DFT results

| Formula | Space group | Case | Theory | Lowest zone-center optical phonon frequency (negative if imaginary) [cm-1] |
|---|---|---|---|---|
| Ti2ZrC | C2/m | - | DFT (r2SCAN) | -26.46 |
| In3Al2P2As3 | R3m | (0001)-plane biaxial strain: +1%, cell clamped out of plane | DFT (r2SCAN) | 38.08 |
| Cd3Ag | Cmmm | - | PET-OMat-S (machine-learned potential) | 59.33 |
| W2PtPd3 | Pmm2 | - | DFT (r2SCAN) | 77.60 |